Computed values

crystal; case; theory; remark; result
anatase-type TiO₂ with a clean exposed (101) plane; ordered monolayer of the carboxylic acid C12H25NO2 (R-COOH → RCOO* + H*, R = 11-aminoundecyl, H* on a surface anion), 5.17 molecules/nm², 2 per cell; BEEF-vdW on rev-vdW-DF2 geometries; not checked against measurements; SAM formation energy per molecule vs the unfunctionalized surface and gas-phase precursor (negative if exothermic) -1.47 eV
bare tetragonal SrTiO3(001), SrO-ended; ordered monolayer of the sulfonic acid C8H18O3S (R-SO3H → RSO3* + H*, R = octyl, H* on a surface anion), 2.2 molecules/nm², 2 per cell; r2SCAN+rVV10 on rev-vdW-DF2 geometries; not checked against measurements; SAM formation energy per molecule vs the unfunctionalized surface and gas-phase precursor (negative if exothermic) -3.71 eV
adsorbate-free rutile-type SnO₂(110); ordered monolayer of the thiol C12H23F3S (R-SH → RS* + H*, R = 12,12,12-trifluorododecyl, H* on a surface anion), 2.33 molecules/nm², 1 per cell; rev-vdW-DF2; "not checked against measurements; sensitive to the slab's thickness"; "SAM formation energy per molecule vs the unfunctionalized surface and gas-phase precursor (negative if exothermic) -2.91 eV; reaction energy per unit area relative to the uncoated surface and gas-phase molecules (negative = favorable) -6.8 eV/nm²"
bare Cu(110) surface; ordered monolayer of the amine C10H6F17N (R-NH2 → RNH2*, R = 1H,1H,2H,2H-perfluorodecyl), 2.79 molecules/nm², 1 per cell; r2SCAN+rVV10 on rev-vdW-DF2 geometries; "not checked against measurements; a thicker slab binds a little more weakly"; SAM formation energy per molecule vs the unfunctionalized surface and gas-phase precursor (negative if exothermic) -1.93 eV
bare Au(111); ordered monolayer of the thiol C11H22S (R-SH → RS* + ½ H2, R = undec-10-enyl), 5.49 molecules per nm², 2 per cell; rev-vdW-DF2; "not checked against measurements; without the metal adatoms that real thiolates bind; without the herringbone reconstruction"; "SAM formation energy per molecule vs the unfunctionalized surface and gas-phase precursor (negative if exothermic) -1.24 eV; reaction energy per unit area relative to the uncoated surface and gas-phase molecules (negative = favorable) -6.8 eV/nm²"
bare Ga₂O₃(010) in its β phase; ordered monolayer of the thiol C6H6S (R-SH → RS* + H*, R = phenyl, H* on a surface anion), 2.91 molecules/nm², 2 per cell; optB88-vdW on rev-vdW-DF2 geometries; "not checked against measurements; the uncoated surface has a lower, rebuilt form"; SAM formation energy per molecule vs the unfunctionalized surface and gas-phase precursor (negative if exothermic) -2.64 eV
bare Ta(110); ordered monolayer of the thiol C11H25NS (R-SH → RS* + ½ H2, R = 11-aminoundecyl), 5.21 molecules per nm², 2 per cell; optB88-vdW on rev-vdW-DF2 geometries; not checked against measurements; SAM formation energy per molecule vs the unfunctionalized surface and gas-phase precursor (negative if exothermic) -3.89 eV
α-quartz SiO2(10-10) with 7.6 vicinal silanols per nm²; ordered monolayer of the silanetriol C4H12O3Si (O-H* + R-Si(OH)3 → O-Si(OH)2R* + H2O, R = butyl), 3.82 molecules/nm², 1 per cell; BEEF-vdW on rev-vdW-DF2 geometries; "not checked against measurements; the silanes aren't cross-linked"; SAM formation energy per molecule vs the unfunctionalized surface and gas-phase precursor (negative if exothermic) -0.57 eV
bare θ-TaN(0001), ending in Ta; ordered monolayer of the amine C8H19N (R-NH2 → RNH2*, R = octyl), 5.38 molecules per nm², 2 per cell; BEEF-vdW on rev-vdW-DF2 geometries; "not checked against measurements; the uncoated surface has a lower, rebuilt form"; SAM formation energy per molecule vs the unfunctionalized surface and gas-phase precursor (negative if exothermic) -1.04 eV
bare w-ZnO(101̄0); ordered monolayer of the phosphonic acid C11H26NO3P (R-PO(OH)2 → RPO3H* + H*, R = 11-aminoundecyl, H* on a surface anion), 2.39 molecules/nm², 2 per cell; rev-vdW-DF2; "not checked against measurements; protons moved, so the layer isn't quite the equation's product"; "SAM formation energy per molecule vs the unfunctionalized surface and gas-phase precursor (negative if exothermic) -4.06 eV; reaction energy per unit area relative to the uncoated surface and gas-phase molecules (negative = favorable) -9.7 eV/nm²"
bare Pt(111); ordered monolayer of the phosphonic acid C10H6F17O3P (R-PO(OH)2 → RPO3H* + ½ H2, R = 1H,1H,2H,2H-perfluorodecyl), 3.75 molecules per nm², 1 per cell; rev-vdW-DF2; not checked against measurements; "SAM formation energy per molecule vs the unfunctionalized surface and gas-phase precursor (negative if exothermic) -1.37 eV; reaction energy per unit area relative to the uncoated surface and gas-phase molecules (negative = favorable) -5.2 eV/nm²; substrate workfunction (WF) before SAM deposition 5.99 eV"
bare Mo₂N(001) in its β phase; ordered monolayer of the phosphonic acid C8H19O3P (R-PO(OH)2 → RPO3H* + ½ H2, R = octyl), 3.69 molecules/nm², 2 per cell; BEEF-vdW on rev-vdW-DF2 geometries; "not checked against measurements; r2SCAN+rVV10's magnetism here may be an artefact; the uncoated surface has a lower, rebuilt form; protons moved, so the layer isn't quite the equation's product"; SAM formation energy per molecule vs the unfunctionalized surface and gas-phase precursor (negative if exothermic) -3.21 eV
bare Mo(110) surface; ordered monolayer of the carboxylic acid C8H8O2 (R-COOH → RCOO* + ½ H2, R = benzyl), 4.77 molecules/nm², 2 per cell; r2SCAN+rVV10 on rev-vdW-DF2 geometries; "not checked against measurements; a carboxylate has bent over, and binds through its carbon too"; SAM formation energy per molecule vs the unfunctionalized surface and gas-phase precursor (negative if exothermic) -2.85 eV
bare Ir(111) surface; ordered monolayer of the carboxylic acid C7HF5O2 (R-COOH → RCOO* + ½ H2, R = pentafluorophenyl), 2.62 molecules/nm², 1 per cell; optB88-vdW on rev-vdW-DF2 geometries; "not checked against measurements; a thicker slab probably binds a little more strongly"; SAM formation energy per molecule vs the unfunctionalized surface and gas-phase precursor (negative if exothermic) -1.26 eV
clean tetragonal W₂N(001) with the β-Mo₂N structure; ordered monolayer of the phosphonic acid C12H27O3P (R-PO(OH)2 → RPO3H* + ½ H2, R = dodecyl), 3.64 molecules/nm², 2 per cell; BEEF-vdW on rev-vdW-DF2 geometries; "not checked against measurements; the uncoated surface has a lower, rebuilt form"; SAM formation energy per molecule vs the unfunctionalized surface and gas-phase precursor (negative if exothermic) -3.64 eV
bare Co(0001) surface; ordered monolayer of the alcohol C10H5F17O (R-OH → RO* + ½ H2, R = 1H,1H,2H,2H-perfluorodecyl), 3.17 molecules/nm², 1 per cell; rev-vdW-DF2; not checked against measurements; "SAM formation energy per molecule vs the unfunctionalized surface and gas-phase precursor (negative if exothermic) -1.38 eV; reaction energy per unit area relative to the uncoated surface and gas-phase molecules (negative = favorable) -4.4 eV/nm²; substrate workfunction (WF) before SAM deposition 5.23 eV"
clean TiN(100); ordered monolayer of the carboxylic acid C7H5F9O2 (R-COOH → RCOO* + ½ H2, R = 1H,1H,2H,2H-perfluorohexyl), 3.74 molecules/nm², 2 per cell; rev-vdW-DF2; not checked against measurements; "SAM formation energy per molecule vs the unfunctionalized surface and gas-phase precursor (negative if exothermic) -2.59 eV; reaction energy per unit area relative to the uncoated surface and gas-phase molecules (negative = favorable) -9.7 eV/nm²; substrate workfunction (WF) before SAM deposition 3.20 eV"
clean GaN(101̄0); ordered monolayer of the sulfonic acid C12H26O3S (R-SO3H → RSO3* + H*, R = dodecyl, H* on a surface anion), 2.43 molecules/nm², 2 per cell; rev-vdW-DF2; not checked against measurements; "SAM formation energy per molecule vs the unfunctionalized surface and gas-phase precursor (negative if exothermic) -4.61 eV; reaction energy per unit area relative to the uncoated surface and gas-phase molecules (negative = favorable) -11.2 eV/nm²"
bare Al(111) surface; ordered monolayer of the phosphonic acid C10H6F17O3P (R-PO(OH)2 → RPO3H* + ½ H2, R = 1H,1H,2H,2H-perfluorodecyl), 2.9 molecules/nm², 1 per cell; BEEF-vdW on rev-vdW-DF2 geometries; "not checked against measurements; a thicker slab binds a little more weakly"; SAM formation energy per molecule vs the unfunctionalized surface and gas-phase precursor (negative if exothermic) -3.04 eV
bare Rh(111) surface; ordered monolayer of the phosphonic acid C11H25O4P (R-PO(OH)2 → RPO3H* + ½ H2, R = 11-hydroxyundecyl), 4.02 molecules/nm², 1 per cell; BEEF-vdW on rev-vdW-DF2 geometries; not checked against measurements; "SAM formation energy per molecule vs the unfunctionalized surface and gas-phase precursor (negative if exothermic) -1.72 eV; substrate workfunction (WF) before SAM deposition 5.37 eV"
Al₂O₃(0001) (α phase, clean surface); ordered monolayer of the carboxylic acid C12H25NO2 (R-COOH → RCOO* + H*, R = 11-aminoundecyl, H* on a surface anion), 3.41 molecules/nm², 2 per cell; rev-vdW-DF2; not checked against measurements; "SAM formation energy per molecule vs the unfunctionalized surface and gas-phase precursor (negative if exothermic) -3.24 eV; reaction energy per unit area relative to the uncoated surface and gas-phase molecules (negative = favorable) -11.0 eV/nm²"
bare WC(0001), ending in W; ordered monolayer of the thiol C12H26S (R-SH → RS* + ½ H2, R = dodecyl), 3.9 molecules/nm², 2 per cell; r2SCAN+rVV10 on rev-vdW-DF2 geometries; not checked against measurements; "SAM formation energy per molecule vs the unfunctionalized surface and gas-phase precursor (negative if exothermic) -3.67 eV; substrate workfunction (WF) before SAM deposition 5.15 eV"
HfO₂(001) (monoclinic, clean surface); ordered monolayer of the thiol C6HF5S (R-SH → RS* + H*, R = pentafluorophenyl, H* on a surface anion), 1.9 molecules/nm², 1 per cell; rev-vdW-DF2; "not checked against measurements; the surface may rebuild to a lower form; the reference surface relaxed to a lower form"; "SAM formation energy per molecule vs the unfunctionalized surface and gas-phase precursor (negative if exothermic) -2.03 eV; reaction energy per unit area relative to the uncoated surface and gas-phase molecules (negative = favorable) -3.8 eV/nm²"
OH-saturated 4H-SiC(0001), each outermost Si carrying one OH; ordered monolayer of the aminosilane C15H35NOSi (O-H* + R-SiMe2(NMe2) → O-SiMe2R* + HNMe2, R = 11-hydroxyundecyl), 2.44 molecules/nm², 1 per cell; r2SCAN+rVV10 on rev-vdW-DF2 geometries; "not checked against measurements; on the hexagonally stacked one of this polytype's two terraces"; SAM formation energy per molecule vs the unfunctionalized surface and gas-phase precursor (negative if exothermic) -1.01 eV